| compound | case | theory | remark | result |
|---|---|---|---|---|
| (101)-oriented α-cristobalite SiO2 with single ≡Si–OH groups at a surface concentration of 4.9 nm⁻² | reaction O-H* + HfCp(NMe2)3 → O-Hf(NMe2)3* + CpH (with further changes of bonds; HfCp(NMe2)3 = (cyclopentadienyl)tris(dimethylamido)hafnium), 1.63 nm² supercell | optB88-vdW//r2SCAN+rVV10 | not checked against measurements; other bonds change too | ΔEr for non-interacting reactants going to non-interacting products -2.26 eV |
| a-HfO2 with a surface OH coverage of 6.7 per nm² | reaction [C2H3O2]* + HfCp(OMe)3 → OMe* + [C2H3O2]Hf(C5H5)(OMe)2* (HfCp(OMe)3 = (cyclopentadienyl)trimethoxohafnium) at a full inhibitor layer of acetic acid (bound by AcOH + OH* → C2H3O2* + H2O; 6.7 per nm²), less one molecule per cell,, 1.19 nm² supercell, gas pressure 10 Pa | transition-state theory on optB88-vdW//r2SCAN+rVV10 | not checked against measurements; a higher saddle may lie on the way; an unconfirmed saddle; one patch of a glass that a learned potential made; with estimated vibrations | base-10 logarithm of the unimolecular rate constant from the adsorbed state in s⁻¹ at 250 °C -4.0 |
| W(110) (clean surface) | reaction Mo(PhEt)2 → C16H19Mo* + H* (by C-H scission; Mo(PhEt)2 = bis(ethylbenzene)molybdenum) at a full inhibitor layer of butanethiol (bound by BuSH → C4H9S* + ½ H2; 6.1 per nm²), less one molecule per cell,, 1.48 nm² supercell, gas pressure 10 Pa | transition-state theory on optB88-vdW//r2SCAN+rVV10 | not checked against measurements; a structure isn't fully relaxed; an unconfirmed saddle; the reference layer relaxed to a lower form; with estimated vibrations | log10 of the fraction of impinging molecules that react at 250 °C -13.7 |
| O-terminated TiN(111) with 1 ML O on the sites of the next N layer and H on 1/3 of the O atoms | HfCl4 adsorbed on a full inhibitor layer of 3-hexyne (bound by hexyne + H* → C6H11*; 3.1 per nm²), less one molecule per cell,, 1.62 nm² supercell | transition-state theory on optB88-vdW//r2SCAN+rVV10 | not checked against measurements; with estimated vibrations | Arrhenius parameter Ea of molecular desorption at 250 °C 0.58 eV; log10[k_des,mol (s⁻¹)] at 150 °C 9.5; log10[k_des,mol (s⁻¹)] at 250 °C 10.9; log10[k_des,mol (s⁻¹)] at 350 °C 11.8 |
| Ru(0001) (clean surface) | HfCl4 adsorbed on a full inhibitor layer of octylphosphonic acid (bound by OctPO3H2 → PC8H18O3* + ½ H2; 5.7 per nm²), less one molecule per cell,, 1.57 nm² supercell, gas pressure 10 Pa | transition-state theory on rev-vdW-DF2//r2SCAN+rVV10 | not checked against measurements; the adsorbed precursor has a lower state, perhaps behind a barrier; the reference layer relaxed to a lower form; with estimated vibrations | log₁₀ of the equilibrium fractional surface coverage of the undissociated molecule at 250 °C, reactions excluded -7.7 |
| bare Cu(111) | reaction HfCp(NMe2)3 → Hf(C5H5)(NMe2)2* + NMe2* (HfCp(NMe2)3 = (cyclopentadienyl)tris(dimethylamido)hafnium) at a full inhibitor layer of isopropanol (bound by iPrOH → C3H7O* + ½ H2; 3.4 per nm²), less one molecule per cell,, 1.48 nm² cell | r2SCAN+rVV10 | not checked against measurements; the inhibitors move aside, over an unknown barrier | energy change of reaction from isolated reactants to adsorbed products 0.98 eV |